Task: estimate the PET-MAD-S 1.6 (machine-learned potential) result for Bi substituting for P in chalcopyrite CdSnP2 (space group I-42d) (1 in 16).
Answer: ΔE_sub 0.89 eV

Task: estimate the r2SCAN+D3(BJ) result for an As atom occupying a N lattice site (site 1 of 3) in Ga3AlN3P (space group Pm, #6) (1 in 12).
Answer: ΔE_sub 2.31 eV

Q: What does PET-MAD-S 1.6 (machine-learned potential) give for a Se atom occupying an As lattice site in In2AlAs2Sb (space group I-4m2, #119) (1 in 10)?
A: The ΔE_sub is -0.32 eV.

Task: estimate the PET-OMat-S (machine-learned potential) result for an In atom occupying an Y lattice site in YB4 (space group P4/mbm, #127) (1 in 8).
Answer: ΔE_sub 5.26 eV

Q: What does rVV10 give for an I atom occupying a Se lattice site (site 1 of 4) in TaMoS2Se2 (space group P3m1, #156) (1 in 12)?
A: The ΔE_sub is 0.97 eV.

Task: estimate the r²SCAN result for Ni substituting for Fe (4-fold site) in Fe3B2 (space group P4/mbm) (1 in 24).
Answer: ΔE_sub -0.04 eV

Task: estimate the HSE result for Mn substituting for Ti (site 1 of 2) in SrTi4O8 (space group R-3m) (1 in 8) (remark: doubtful: the cells may be in different spin or electronic states, so their differences needn't come from the stated change).
Answer: ΔE_sub 0.93 eV

Task: estimate the rev-vdW-DF2 result for a Ge atom occupying an O lattice site in HgO (space group P3_221, #154) (1 in 12).
Answer: ΔE_sub 2.28 eV

Q: What does WC give for a Nb atom occupying a Mo lattice site (6-fold site) in WMo9Ge6 (space group C2, #5) (1 in 18) (remark: doubtful: it includes the strain energy of another functional's geometry)?
A: The ΔE_sub is -0.40 eV.

Task: estimate the r2SCAN+rVV10 result for a Cr atom occupying a Si lattice site (site 2 of 2) in two-layer pseudowollastonite (CaSiO3) (1 in 6) (remark: doubtful: it includes the strain energy of another functional's geometry).
Answer: ΔE_sub 3.57 eV

Q: What does r2SCAN+rVV10 give for a Se atom occupying a Zn lattice site in Zn2SiO4 phase II (1 in 12)?
A: The ΔE_sub is 5.43 eV.

Task: estimate the HSE result for P substituting for Te in Cu3TaTe4 (space group P-43m) (1 in 16) (remark: doubtful: it includes the strain energy of another functional's geometry).
Answer: ΔE_sub 1.35 eV

Task: estimate the r2SCAN+SOC result for a Si atom occupying a Ga lattice site in MgIr4Zn2Ga (space group P4/mmm, #123) (1 in 4) (remark: doubtful: it includes the strain energy of another functional's geometry).
Answer: ΔE_sub -1.06 eV

Task: estimate the GGA-PBEsol result for a Ge atom occupying an As lattice site in In6P4AsSb (space group P3m1, #156) (1 in 4) (remark: doubtful).
Answer: ΔE_sub 0.78 eV

Q: What does GGA-PBEsol give for an Au atom occupying a Cu lattice site (4-fold site) in Ca2Cu3NiAs4 (space group P-4m2, #115) (1 in 12)?
A: The ΔE_sub is 0.42 eV.

Task: estimate the HSE result for Co substituting for Ni (8-fold site) in Ni3Sb2As2 (space group P21/c) (1 in 12) (remark: doubtful: it includes the strain energy of another functional's geometry).
Answer: ΔE_sub 0.61 eV